Calculated properties

Q: What does r2SCAN, with faces that a learned potential relaxed and DFT didn't give for Y2B2Cl (space group #187) (face: (0 0 1))?
A: The nanoparticle formation energy ΔE_f at a size of 5 nm, using slab models relaxed only with a machine-learned interatomic potential is -0.952 eV per atom.

Task: estimate the r2SCAN, with faces that a learned potential relaxed and DFT didn't result for SrSiF6 (space group #166).
Answer: nanoparticle formation energy ΔE_f at a size of 5 nm, using slab models relaxed only with a machine-learned interatomic potential -3.765 eV per atom

Q: What does r2SCAN, with faces that a learned potential relaxed and DFT didn't give for LaLi3Sb2 (space group #164) (face: (0 0 1))?
A: The nanoparticle formation energy ΔE_f at a size of 5 nm, using slab models relaxed only with a machine-learned interatomic potential is -0.905 eV per atom.

Q: What does r2SCAN, with faces that a learned potential relaxed and DFT didn't give for Sn2Rh (space group #64)?
A: The nanoparticle formation energy ΔE_f at a size of 5 nm, using slab models relaxed only with a machine-learned interatomic potential is -0.203 eV per atom.

Task: estimate the r2SCAN, with faces that a learned potential relaxed and DFT didn't result for hexagonal LaCl3 (face: (0 0 1)).
Answer: nanoparticle formation energy ΔE_f at a size of 5 nm, using slab models relaxed only with a machine-learned interatomic potential -2.721 eV per atom

Task: estimate the r2SCAN, with faces that a learned potential relaxed and DFT didn't result for PrP5 (space group #11).
Answer: nanoparticle formation energy ΔE_f at a size of 5 nm, using slab models relaxed only with a machine-learned interatomic potential -0.491 eV per atom

Q: What does r2SCAN, with faces that a learned potential relaxed and DFT didn't give for GdLiOSe (space group #166) (face: (0 0 1))?
A: The nanoparticle formation energy ΔE_f at a size of 5 nm, using slab models relaxed only with a machine-learned interatomic potential is -2.515 eV per atom.

Q: What does r2SCAN, with faces that a learned potential relaxed and DFT didn't give for BaSnF4 (space group P4/nmm)?
A: The nanoparticle formation energy ΔE_f at a size of 5 nm, using slab models relaxed only with a machine-learned interatomic potential is -3.300 eV per atom.